CoCrV$_4$ (P4/mmm) by LDA -> electronic density of states near the Fermi level (within about 0.2 eV) 0.944 states/eV per atom
CaMg2Cu4, (100) film, about 8 Å thick (on the ordered crystal's own axes), with Ni for the outermost Cu by optB88-vdW (remark: doubtful) -> electronic density of states near the Fermi level (within about 0.2 eV) 0.649 states/eV per atom
Au2GaTe3 (Cc), (010) surface, 13.1 Å film by TASK -> electronic density of states near the Fermi level (within about 0.2 eV) 0.465 states/eV per atom
Pd2Ni (I4/mmm) by r²SCAN -> electronic density of states near the Fermi level (within about 0.2 eV) 0.942 states/eV per atom, avg. Fermi velocity v$_F$ 3.925 10⁵ m/s, DOS spin polarization near E$_F$ -72.44 %, largest atomic spin magnetic moment 1.015 μ_B
InCuAgHf, slab cut parallel to the (110) plane, approx. thickness 14 Å, Au instead of the outermost Ag by LDA -> electronic density of states near the Fermi level (within about 0.2 eV) 0.441 states/eV per atom
Ir$_4$Mg (110) (I4/m), film thickness 12.9 Å by HSEsol -> electronic density of states near the Fermi level (within about 0.2 eV) 0.535 states/eV per atom
Al$_5$RhRu$_4$ (P4/mmm) by GGA-PBEsol -> electronic density of states near the Fermi level (within about 0.2 eV) 0.668 states/eV per atom, G$_{VRH}$ 115.6 GPa, Hill-averaged Young's modulus 294.7 GPa, C$_{11}$ 344.7 GPa, C$_{12}$ 156.2 GPa, C$_{13}$ 152.8 GPa
Sn$_2$In$_2$Ag$_5$ (010) (P$\bar{1}$), film thickness 10.1 Å by HSE (remark: doubtful) -> electronic density of states near the Fermi level (within about 0.2 eV) 0.281 states/eV per atom
CoYb$_3$ (100) (Pnma), film thickness 7.1 Å by HISS -> electronic density of states near the Fermi level (within about 0.2 eV) 0.530 states/eV per atom
Nb$_3$N$_2$ (0001) (R$\bar{3}$c), film thickness 10.3 Å by HSE -> electronic density of states near the Fermi level (within about 0.2 eV) 0.506 states/eV per atom
TiAgIn (C2/m), (100) surface, 14.3 Å film by LDA -> electronic density of states near the Fermi level (within about 0.2 eV) 1.034 states/eV per atom, DOS spin polarization near E$_F$ -4.27 %, largest atomic spin magnetic moment 0.251 μ_B
Ru$_2$Ti$_3$ (110) (P4/mmm), film thickness 8.6 Å by vdW-DF-cx -> electronic density of states near the Fermi level (within about 0.2 eV) 0.774 states/eV per atom